the rhombohedral MgCdSSe(11-20) surface (R3m) (slab thickness = 8.3 Å) was studied in r²SCAN, where its ionization energy equals 6.36 eV.